Calculated properties

low quartz (silica), missing Si atom (V_Si), charge -3, spin 1/2, about C1 symmetry, nucleus: O with 2 Si at 1.58 to 1.82 Å, part of the defect, 2.97 Å from the atom with the most spin by HSE06 hybrid DFT (remark: HSE06, which gave the structure, may spread the hole too far) -> isotropic ¹⁷O HFCC 0.64 MHz, electron–nuclear dipolar coupling constant T for ¹⁷O (A∥ = A_iso + 2T) -0.23 MHz, ¹⁷O quadrupole coupling constant -5.91 MHz, nuclear quadrupole coupling asymmetry η 0.17, spin-up minus spin-down electron count in the atom's Voronoi cell -0.001 electrons
OH-terminated amorphous HfO2 (6.7 OH nm⁻²), tetrakis(dimethylamido)hafnium adsorbed on a full inhibitor layer of butanethiol (bound by BuSH + OH* → C4H9S* + H2O; 3.3 per nm²), less one molecule per cell,, slab cell with a surface area of 1.19 nm² by ωB97M-V//r²SCAN+rVV10 (remark: not checked against measurements; one patch of a glass that a learned potential made) -> energy change on adsorption of the intact molecule (negative if bound) -1.20 eV
reaction AlCl3(g) + SiH2Cl2(g) → Al(SiHCl2)Cl2(g) + HCl(g) by r²SCAN-D4//ωB97X-D3(BJ) (remark: not checked against measurements; the saddle lies below the separated products) -> 298 K activation enthalpy for the singlet channel measured from the separated-reactant asymptote 143.4 kJ/mol
substrate-free HfO2 film 6 cation layers thick, cut parallel to the (101) plane of the tetragonal P42/nmc crystal, indexed using lattice constants 3.6 × 3.6 × 5.2 Å, uncoated, 1 V_O and 2 Hf-site Al per lateral cell of 45 Å², dopants confined to the second cation plane from the top by r²SCAN+rVV10 (remark: this method missed its lab check; the doped film is only metastable; the doped film is only metastable with the dopants in the middle) -> dopant site energy relative to the mid-film position (negative = more stable) -0.545 eV per Al